First-principles data

| Crystal | Symmetry | System | Method | Remark | Substitution energy [eV] |
|---|---|---|---|---|---|
| ScNi2Sb | Fm-3m, cubic | Sb-site Ga, 1 out of 8 | revTPSS | doubtful: it includes the strain energy of another functional's geometry | 0.05 |
| TaTe2H | R3m | Br substituting for Te (site 2 of 2), 1 in 32 | PET-OMat-S+D3(BJ) (machine-learned potential) | - | -0.44 |
| ZrIrSn | P-62c, hexagonal | Ir-site Au (10-fold site), 1 out of 12 | r2SCAN+rVV10 | - | 0.50 |
| chalcopyrite MgGeP2 | - | Mg-site Bi, 1 out of 10 | r2SCAN+D3(BJ)-ATM | - | 3.42 |
| InAl4BAs6 | P3m1, trigonal | In-site Zn, 1 out of 4 | r2SCAN+rVV10 | doubtful: it includes the strain energy of another functional's geometry | -0.15 |
| monoclinic Cs2CdI4 | P2_1/m, monoclinic | Cd-site In, 1 out of 4 | MACE-MPA-0 (machine-learned potential) | doubtful: it relaxed to a cell whose proportions differ from the given one's by over 8% | 0.75 |
| ScPd5Te | P4/mmm, tetragonal | Te-site I, 1 out of 4 | GGA-PBEsol | - | 1.14 |
| Y2BiO2 | I4/mmm, tetragonal | Bi-site Ta, 1 out of 5 | r2SCAN+SOC | - | 4.59 |